compound, space group, method, remark, result
CaBiS2I, C2/m, r2SCAN+rVV10, -, ΔHf -1.27 eV per atom
Ta2NSe2, P-3m1, DFT-r2SCAN, -, spin polarization of the current (negative for minority spin) 0.0 %; lowest intraband plasma frequency over all polarization directions 0.76 eV; ħω_p (largest principal component) 4.74 eV; ρλ figure of merit 19.5 10⁻¹⁶ Ω m²; best-axis ρλ product 13.2 10⁻¹⁶ Ω m²; highest ρλ among the transport axes 443.5 10⁻¹⁶ Ω m²
HfTe5, Cmcm, r2SCAN+rVV10, -, net magnetic moment μ 0.00 μ_B/atom
Na2ThF6, Immm, DFT-r2SCAN, -, ΔHf -3.81 eV per atom
Na3PS4, I-43m, optB86b-vdW, -, ΔHf -0.95 eV per atom
AgC2N3, Cmcm, r2SCAN+rVV10, without LO-TO splitting, highest-frequency Γ mode without LO–TO splitting 2389 cm-1
Ti2IrB2, Cmmm, DFT-r2SCAN, -, ΔHf -1.04 eV per atom
Ti2MoCd, P4/mmm, linear response in PBEsol, -, electron-phonon coupling strength 0.46
Sb3AsO6, R-3m, "an optimally tuned hybrid (PBE-based, with a spin-orbit correction)", -, calculated difference between the minimum direct gap and the fundamental gap with the optimally tuned hybrid functional 0.22 eV
Hg2In4SeS7, R3m, DFT-r2SCAN, -, ΔHf -0.63 eV per atom
Pt3Ga2Al3Si, Imm2, DFT-PBEsol, -, density ρ 9.13 g/cm3; N(EF) 0.38 per eV per atom
SrCaTi2O6, R3, "r2SCAN, under hydrostatic pressure", -, bulk modulus from hydrostatic compression 145 GPa
Rb5TaCu2P4, P2_1/c, DFT-r2SCAN, -, average volume per atom 30.8 Å³ per atom
KScSeS, R3m, r2SCAN+rVV10, -, density ρ 3.35 g/cm3; energy relative to the most stable decomposition products 6 meV/atom; crystal binding energy relative to isolated atoms 4.70 eV per atom
Ta3GaB4, P-6m2, PBEsol with the coupling to phonons, -, Sommerfeld coefficient 7.94 mJ/(mol K²)
Ca3Sc4Al5, P4/mmm, DFT-r2SCAN, -, density ρ 2.56 g/cm3; crystal binding energy relative to isolated atoms 3.70 eV per atom; N(EF) 0.443 per eV per atom